{"formula": "orthorhombic Sr2Ni5Ga4", "sg": "#69", "xc": "r2SCAN meta-GGA", "quadrupole coupling size (Ga) [MHz]": 34.2, "highest NQR line (Ga) [MHz]": 17.6}
{"formula": "hexagonal Ba5Zn5In", "sg": "#187", "xc": "r2SCAN meta-GGA", "shear modulus [GPa]": 13.0, "Young's modulus [GPa]": 33.4, "Poisson ratio": 0.28, "density [g/cm³]": 5.32, "hydrostatic bulk modulus [GPa]": 25.2, "universal anisotropy index": 0.23}
{"formula": "monoclinic Ni5(TeO3)4Br2", "sg": "#15", "xc": "r2SCAN+U+rVV10", "electron mass within layers [m_e]": 11, "electron density of states mass [m_e]": 7.7, "effective density of conduction states at 300 K [per cm³]": 5.4e+20, "distance to the next conduction band of its spin [eV]": 0.10, "hole mass [m_e]": 2.9, "hole mass within layers [m_e]": 2.4}
{"formula": "cubic ScHfCo4", "sg": "#216", "xc": "r2SCAN meta-GGA", "absorption of a small sphere in water (400 to 700 nm) [μm²/μm³]": 12, "absorption of a small sphere in water (700 to 1350 nm) [μm²/μm³]": 3.6}
{"formula": "monoclinic TaNiAu", "sg": "#12", "xc": "r2SCAN meta-GGA", "remark": "metallic, and in good metals electrons carry most of the heat", "bulk over shear modulus": 3.52, "longitudinal sound speed [km/s]": 4.28, "transverse sound speed [km/s]": 1.94, "mean sound speed [km/s]": 2.19, "Debye temperature [K]": 264, "minimum lattice thermal conductivity [W/(m K)]": 0.75}
{"formula": "trigonal AsTeBr", "sg": "#156", "xc": "r2SCAN+rVV10 shifted to the HSE06 gap", "refractive index at long wavelengths": 3.64, "electronic permittivity": 13.3, "refractive index at 589 nm": 4.76, "birefringence at long wavelengths": 0.409, "birefringence at 589 nm": 1.292, "onset of direct absorption at 1 per μm [eV]": 1.56}
{"formula": "triclinic C24H40N2O4", "sg": "#2", "xc": "r2SCAN meta-GGA", "r2SCAN gap without the coupling [eV]": 3.73}
{"formula": "C26H12N4S2", "sg": "P-1", "xc": "r2SCAN+rVV10", "energy of formation [eV/atom]": 0.17}
{"formula": "K5AtCl4", "sg": "R-3m", "xc": "r2SCAN+rVV10", "electron density of states mass [m_e]": 0.41, "effective density of conduction states at 300 K [per cm³]": 6.5e+18, "distance to the next conduction band [eV]": 0.43, "hole mass [m_e]": 1.8, "hole density of states mass [m_e]": 3.1, "effective density of valence states at 300 K [per cm³]": 1.3e+20}
{"formula": "C10H14MnO9", "sg": "P-1", "xc": "r2SCAN+rVV10", "gap slope with pressure [meV/GPa]": -168, "computed gap slope with log volume [eV]": 3.60, "computed least direct gap slope with log volume [eV]": 3.54, "log moment slope with log volume": 0.01, "hydrostatic bulk modulus [GPa]": 21.5}
{"formula": "Ni2AgAl3", "sg": "P4/mmm", "xc": "r2SCAN meta-GGA", "reflectance (450 nm) [%]": 54, "reflectance (550 nm) [%]": 47, "reflectance (633 nm) [%]": 48, "reflectance (650 nm) [%]": 47}
{"formula": "Li2WO4-IV", "sg": "#15", "xc": "r2SCAN shifted to the HSE06 gap", "onset of direct absorption at 1 per μm [eV]": 5.37, "computed onset above band gap [eV]": 0.11, "onset of direct absorption at 10 per μm [eV]": 5.39, "direct absorption at 589 nm [per μm]": 0.00, "efficiency of an ideal solar cell 0.5 μm thick by direct absorption [%]": 0.0}
{"formula": "Ba2Al7Sn", "sg": "P-4m2", "xc": "r2SCAN meta-GGA", "interband ε2 (3 eV)": 16, "interband ε2 (5 eV)": 4.2}
{"formula": "trigonal RbYMo2O8", "sg": "#164", "xc": "r2SCAN meta-GGA", "field gradient Vzz (Rb) [×10²¹ V/m²]": -4.19, "field gradient's asymmetry (Rb)": 0.00, "quadrupole coupling size (Rb) [MHz]": 13.5, "highest NQR line (Rb) [MHz]": 6.76, "field gradient Vzz (Y) [×10²¹ V/m²]": -4.30, "field gradient's asymmetry (Y)": 0.00}
{"formula": "monoclinic Tl2CeAs2O6", "sg": "#12", "xc": "r2SCAN+rVV10", "mean Bader basin volume (Tl) [Å³]": 27.4, "mean Bader basin volume (Ce) [Å³]": 15.9, "mean Bader basin volume (As) [Å³]": 15.2, "mean Bader basin volume (O) [Å³]": 14.7}
{"formula": "tetragonal Mn3Rh4Si", "sg": "#139", "xc": "r2SCAN meta-GGA", "interband ε2 (3 eV)": 13, "interband ε2 (5 eV)": 10}
{"formula": "tetragonal Ti5PtZn2", "sg": "#139", "xc": "r2SCAN meta-GGA", "interband ε2 (3 eV)": 18, "interband ε2 (5 eV)": 7.3}
{"formula": "alluaudite-type AgNi3(HPO4)2(PO4)", "xc": "HSE06 hybrid DFT", "computed least direct gap [eV]": 4.76}
{"formula": "tetragonal FePd3Pt12", "sg": "#123", "xc": "r2SCAN meta-GGA", "states at Fermi level with spin-orbit coupling [per eV per atom]": 1.27}
{"formula": "tetragonal SrCaLa2Ni", "sg": "#123", "xc": "r2SCAN meta-GGA", "bulk modulus [GPa]": 30}
{"formula": "tetragonal Cs2Pb(NO3)2Cl2", "sg": "#141", "xc": "r2SCAN meta-GGA", "mean electron mass [m_e]": 3.50}
{"formula": "cubic Ti6PdIn", "sg": "#200", "xc": "r2SCAN meta-GGA", "plasma frequency [eV]": 2.00, "rms Fermi velocity [×10⁵ m/s]": 1.63, "resistivity times mean free path [×10⁻¹⁶ Ω m²]": 21.5}
{"formula": "monoclinic Hf2PtGe2", "sg": "#12", "xc": "r2SCAN meta-GGA", "energy of formation [eV/atom]": -0.81}
{"formula": "orthorhombic CaTi2IrO8", "sg": "#65", "xc": "r2SCAN meta-GGA", "net moment [μB/atom]": 0.00}